L12 Pd₃Sn (space group Pm3̄m, no. 221), (111) biaxial strain, ε = +0.75% by DFT-PBEsol -> lowest optical phonon at the zone centre (negative if imaginary) 110.2 cm⁻¹
MoSiGe (space group P3212), -0.75% biaxial strain in the (0001) plane by DFT-HSE06 -> volume 13.8 Å³/atom
Ba4SnSiSe8 (space group Pm), on the lattice of Ba4SnSiS8 by optB86b-vdW -> theoretical smallest direct gap 1.399 eV
Al₃BN₃P (space group P3m1, no. 156) by DFT-HSE06 -> theoretical smallest direct gap 2.426 eV
Sr4CaTe5 (space group I4/mmm) by r²SCAN+SOC (remark: doubtful) -> electron effective mass 0.36 m_e
Mg₄ZnSe₅ (space group R3m, no. 160) by PET-OMat-S (machine-learned potential) -> formation energy -1.14 eV/atom
Ti₂Ni (space group I4/mmm, no. 139), (001) biaxial strain, ε = -1.2% by HISS -> lowest optical phonon at the zone centre (negative if imaginary) 171.3 cm⁻¹
LaLu₂Y₃Bi₆ (space group C2/m, no. 12) by DFT-HSE06 -> formation energy -1.10 eV/atom
Cu₂ZnSnS₄ (space group I4̄2m, no. 121) by DFT-HSE06 -> theoretical smallest direct gap 1.197 eV
Sr3AlO (space group Pm-3m), on the lattice of Sr3InO by HSEsol -> theoretical band gap 0.00 eV
NaLi₃B₂F₁₀ (space group C2/m, no. 12), (001) biaxial strain, ε = -0.5% by DFT-r2SCAN -> theoretical smallest direct gap 8.411 eV
BeZnSn₂N₄ (space group I4̄, no. 82), using the BeZnGe₂N₄ cell parameters by DFT-HSE06 -> theoretical band gap 2.26 eV
V3S2 (space group I4/mmm), at 6 GPa by r²SCAN+D3(BJ) (remark: without LO-TO splitting) -> highest zone-center phonon 426 cm-1
BaSrCu₃O₅ (space group Amm2, no. 38), (001) biaxial strain, ε = -1% by MACE-MPA-0 (machine-learned potential) (remark: without LO-TO splitting) -> highest zone-center phonon 542 cm-1
PtAg₃ (space group Pm3̄m, no. 221), pressure: 4 GPa by DFT-HSE06 (remark: doubtful) -> density of states within about 0.2 eV of the Fermi level 0.222 states/eV per atom
Pt₃TeS₅ (space group Cm, no. 8), under uniaxial strain of +3% in the [010] direction, other dimensions fixed by rVV10 (remark: without LO-TO splitting) -> highest zone-center phonon 323 cm-1
Sr₄PbSe₅ (space group I4/m, no. 87) by optB88-vdW -> theoretical band gap 2.28 eV
ScTiCo₂ (space group Cmmm, no. 65) by DFT-r2SCAN (remark: doubtful: two programs disagree under PBEsol) -> magnetic moment 0.27 μB/atom
PdSiS₃ (space group C2/m, no. 12), under uniaxial strain of -2.25% in the [010] direction, other dimensions fixed by DFT (LDA) -> energy relative to the unstrained cell 4.854 meV/atom, uniaxial stress, positive in tension -3.648 GPa
Pb₄GeS₃Se₂ (space group I4mm, no. 107) by DFT-HSE06 -> theoretical band gap 0.99 eV
In3Ga5P8 (space group R3m) by DFT-HSE06 -> theoretical smallest direct gap 1.694 eV
Mg₂TaO₃ (space group C2/m, no. 12) by WC -> density of states within about 0.4 eV of the Fermi level 0.313 states/eV per atom
MoVSe₄ (space group P6̄m2, no. 187) by r²SCAN+rVV10 -> largest spin moment on one atom 1.095 μB
InAl₄PAs₄ (space group R3m, no. 160), (0001) biaxial strain, ε = +3% by GFN1-xTB (tight binding) -> energy relative to the unstrained cell 13.71 meV/atom, mean in-plane stress, positive in tension 3.139 GPa
monoclinic Cu₂SiS₃, (001) biaxial strain, ε = -1.5% by DFT-r2SCAN -> energy relative to the unstrained cell 4.480 meV/atom, mean in-plane stress, positive in tension -2.790 GPa
thortveitite-type Sc2Ge2O7 (space group C2/m), -0.75% biaxial strain in the (100) plane by DFT-HSE06 -> theoretical band gap 6.41 eV
ScZrZn (space group P4/nmm) by DFT (LDA) -> theoretical band gap 0.00 eV
MoW₂AlN₄ (space group P3m1, no. 156) by DFT-HSE06 -> theoretical band gap 0.00 eV
CuHgInS₃ (space group P1, no. 1) by MACE-MPA-0 (machine-learned potential) -> volume 23.6 Å³/atom
LiCd2AlSe4 (space group I-42m) by PET-MAD-S 1.6 (machine-learned potential) -> shear modulus (Hill average) 18.19 GPa, Young's modulus (Hill average) 47.81 GPa, elastic constant C11 59.15 GPa, elastic constant C12 31.44 GPa, elastic constant C13 37.04 GPa, elastic constant C33 56.08 GPa
Ga2Al3P3As2 (space group R3m) by optB88-vdW -> theoretical smallest direct gap 1.411 eV
KRbMg₂Bi₂ (space group P4mm, no. 99) by PBEsol+D3(BJ) (remark: doubtful: it includes the strain energy of another functional's geometry) -> energy of mixing from RbMgBi and KMgBi in the P4/nmm structure 2.834 meV/atom